First-principles data

C at the (10-12)[1-210] symmetric tilt grain boundary in hcp Ru, one solute atom per 0.69 nm² by PBEsol (remark: only its sign in r2SCAN was checked against measurements) → Rice-Wang change in work of separation per solute atom, solute left in its as-cleaved position (negative if embrittling) -0.29 eV